Within r2SCAN+D3(BJ), CH$_4$N$_2$Se (P2$_1$2$_1$2, orthorhombic) (pressurized to 3 GPa) is found to have a calculated lowest direct band-gap energy E$_{dir}$ of 3.030 eV. pyrite-type GeN$_2$ (Pa$\bar{3}$, cubic) (+1% biaxial strain parallel to (001), zero out-of-plane strain) was studied in GGA-PBEsol, where its calculated lowest direct band-gap energy E$_{dir}$ equals 2.634 eV. When unstrained CdSnP2 (chalcopyrite, I-42d) is measured, the band gap is 1.15 eV. chalcopyrite CdSnP$_2$ (I$\bar{4}$2d, tetragonal) ((001) plane strained biaxially by +1.5%) was studied in LDA (remark: doubtful: the gap is so narrow that the bands may be crossed or inverted), where its calculated lowest direct band-gap energy E$_{dir}$ equals 0.075 eV. Within HSE06+D3, Sb$_7$PS$_{12}$ (Pm, monoclinic) is found to have a calculated lowest direct band-gap energy E$_{dir}$ of 1.593 eV. Within vdW-DF-cx, MgTl$_2$CdF$_6$ (P4/mmm, tetragonal) (pressurized to 6 GPa) is found to have a calculated lowest direct band-gap energy E$_{dir}$ of 3.831 eV. Na$_2$Au$_2$SeS$_5$ (C2, monoclinic) was studied in r²SCAN, where its calculated lowest direct band-gap energy E$_{dir}$ equals 2.005 eV. AlGaP$_2$Te$_4$Se$_4$ (P1, triclinic) (uniaxial [100] strain of +1%) was studied in r²SCAN, where its calculated lowest direct band-gap energy E$_{dir}$ equals 0.935 eV. ZnCN$_2$ (R$\bar{3}$m, rhombohedral) was studied in HSE12, where its calculated lowest direct band-gap energy E$_{dir}$ equals 5.162 eV and its 50th-percentile optical transition energy equals 9.005 eV. Within vdW-DF3-opt2, Pb3O4 (P21/c) is found to have a calculated lowest direct band-gap energy E$_{dir}$ of 1.932 eV. Within LDA, Hf$_5$SSe$_9$ (P3m1, trigonal) is found to have a calculated lowest direct band-gap energy E$_{dir}$ of 1.090 eV. Within HSE, MgZn5Se6 (P-62m) is found to have a calculated lowest direct band-gap energy E$_{dir}$ of 1.204 eV. In3GaP3Sb (Cm) (+1.5% uniaxial strain along [010]) was studied in HSE, where its calculated lowest direct band-gap energy E$_{dir}$ equals 0.365 eV.